ordered NbSI₀.₅Br₀.₅ [Imm2]
functional: r2SCAN+rVV10
density: 5.30 g/cm³
cohesive energy: 4.92 eV/atom

LuTe [P6₃/mmc]
functional: r2SCAN+rVV10
density: 9.35 g/cm³
cohesive energy: 4.87 eV/atom
states at Fermi level: 0.32 per eV per atom

NbSb [P6₃/mmc]
functional: DFT (r2SCAN)
density: 8.42 g/cm³
energy above competing phases: 157 meV/atom
cohesive energy: 4.69 eV/atom
states at Fermi level: 0.42 per eV per atom

CdCsP [P4/nmm]
functional: r2SCAN+rVV10
density: 5.26 g/cm³
energy above competing phases: -77 meV/atom
cohesive energy: 2.38 eV/atom